Q: What does r²SCAN give for La5Ru2Ga in #140?
A: The formation energy is -0.38 eV/atom.

Task: estimate the r²SCAN result for Cr2CoRh in #47.
Answer: formation energy 0.05 eV/atom

Task: estimate the r²SCAN result for ZrTaP in #62.
Answer: formation energy -1.13 eV/atom

Task: estimate the r2SCAN+rVV10 result for Cs2Hg2P2Se6 in #12.
Answer: formation energy -0.56 eV/atom

Q: What does r²SCAN give for La2RuRh3Sb4 in #115?
A: The formation energy is -0.87 eV/atom.

Task: estimate the r²SCAN result for Sc2MgHf in #123.
Answer: formation energy -0.02 eV/atom

Task: estimate the r2SCAN+rVV10 result for AgV2S4 in #156.
Answer: formation energy -0.90 eV/atom

Q: What does r²SCAN give for RhPd2Pt2 in #12?
A: The formation energy is -0.01 eV/atom.

Task: estimate the r2SCAN+rVV10 result for KAgMgS2 in P2/c.
Answer: formation energy -1.13 eV/atom

Task: estimate the r²SCAN result for HfFe4Au in F-43m.
Answer: formation energy -0.15 eV/atom

Q: What does r²SCAN give for Fe4Ir5Zn in #123?
A: The formation energy is -0.21 eV/atom.

Q: What does r2SCAN+rVV10 give for C32H20B2F20P2 in #2?
A: The formation energy is -0.56 eV/atom.